Computed values

- gaseous osmium tetroxide (OsO4), O atom (bonded to Os; one of 4 alike), isolated molecule: all-electron r²SCAN ΔSCF on r²SCAN+rVV10 geometries (remark: its lab check passed, but lacked some of these elements) ΔEB(O 1s) relative to O bound to 2 H in H2O(g) -0.52 eV
- monoclinic HfO2 (space group P21/c, No. 14), Ba–F defect pair (Ba_Hf–F_i), charge -1, on the O site with 3 Hf at 2.04 to 2.14 Å, atom: O with 1 O at 1.49 Å, 3 Hf at 2.11 to 2.84 Å and 1 Ba at 2.70 Å, part of the defect: r²SCAN ΔSCF (remark: such values missed their lab check) O 1s core-level binding energy shift relative to the average over O sites in the perfect crystal 1.82 eV, O 1s initial-state CLS vs. site-averaged O in the defect-free host 1.78 eV, final-state contribution to the O 1s core-level shift relative to the average over O sites in the perfect crystal 0.04 eV